First-principles data

crystal  functional  remark  result
GaP with 35% GaAs, doped with 10^16 cm⁻³ Zn, grown at 850 °C with anion share 0.45  Ours   (r2SCAN)  -  log10 of the holes per cm³ 16.00; acceptor level 0.0358 eV; supersaturation -1.53 eV
GaAs, doped with 10^18.5 cm⁻³ Mg, grown at 700 °C with anion share 0.5  VASP (PBEsol with hybrid band edges)  -  log10 of the holes per cm³ 18.49; acceptor level 0.0203 eV; log10 of the compensating charge per cm³ 16.49; log10 of the solubility per cm³ 18.31; supersaturation 0.0708 eV
WS₂ containing 10^19.2 Ta atoms/cm³, grown at 1100 °C and anion richness 0 (0 = anion-poor, 1 = anion-rich)  VASP (PBEsol with hybrid band edges)  -  log10 of the holes per cm³ 17.83; supersaturation -0.919 eV
ZnTe with 10% CdTe, doped with 10^17.05 cm⁻³ P, grown at 1000 °C with anion share 0 and 10^0 bar of hydrogen, annealed at 400 °C  Ours   (r2SCAN)  -  log10 of the holes per cm³ 17.77; acceptor level 0.0452 eV; log10 of the compensating charge per cm³ 13.9; supersaturation -1.45 eV
11% ZnSe-alloyed ZnTe:Li (N_Li = 10^17.3 cm⁻³, T_growth = 1000 °C, anion share = 0.8)  VASP (PBEsol with hybrid band edges)  -  log10 of the holes per cm³ 17.60; acceptor level 0.0488 eV; log10 of the solubility per cm³ 21.06; supersaturation -0.908 eV
4H-SiC, doped with 10^18.9 cm⁻³ Al, grown at 2200 °C with anion share 0.8  Ours   (r2SCAN)  -  log10 of the holes per cm³ 18.16; log10 of the solubility per cm³ 20.62; supersaturation -1.48 eV
sodium-doped SnS with a dopant concentration of 10^19.82 cm⁻³, annealed at 275 °C after growth at 700 °C, an anion share of 1 and a hydrogen partial pressure of 10^−2.5 bar  HSE (33% exact exchange) defect energies in mass action  hydrogen from H2 or its compound with the anion, whichever gives it the lower chemical potential  log10 of the holes per cm³ 19.94; log10 of the solubility per cm³ 20.22; supersaturation -0.155 eV
silicon-doped BAs with a dopant concentration of 10^18.9 cm⁻³, annealed at 600 °C after growth at 825 °C, an anion share of 0 and a hydrogen partial pressure of 10^0 bar  HSE06 (33% exact exchange in cubic BN) defect energies in mass action  -  log10 of the holes per cm³ 18.86; log10 of the compensating charge per cm³ 17.54; supersaturation 0.180 eV
GaSe containing 10^17.5 Cd atoms/cm³, grown at 900 °C and anion richness 1 (0 = anion-poor, 1 = anion-rich)  Ours   (r2SCAN)  -  log10 of the holes per cm³ 17.11; log10 of the compensating charge per cm³ 14.1; supersaturation -0.174 eV
SnSe containing 10^19.7 Na atoms/cm³, grown at 550 °C and anion richness 1 (0 = anion-poor, 1 = anion-rich)  Ours   (r2SCAN)  -  log10 of the holes per cm³ 20.16; log10 of the compensating charge per cm³ 14.73; log10 of the solubility per cm³ 20.46; supersaturation -0.216 eV
WSe₂ containing 10^18.3 Nb atoms/cm³, grown at 480 °C and anion richness 0.7 (0 = anion-poor, 1 = anion-rich)  VASP (PBEsol with hybrid band edges)  -  log10 of the holes per cm³ 17.62; acceptor level 0.139 eV; supersaturation -0.578 eV
beryllium-doped AlP containing 47 mol% InP, with a dopant concentration of 10^16.6 cm⁻³, after growth in 10^−1 bar of hydrogen at 720 °C and anion share 0.4 followed by annealing at 550 °C  VASP (PBEsol with hybrid band edges)  -  log10 of the holes per cm³ 16.57; log10 of the compensating charge per cm³ 14.59; supersaturation -0.265 eV